Formula & Symmetry & Functional & Remark & Mixing enthalpy with respect to Pmmn LiGeNO and Pmmn LiZrNO [meV atom⁻¹] \\
\hline
GeLi2N2O2Zr & Pmm2 & WC & doubtful: it includes the strain energy of another functional's geometry & 113.1 \\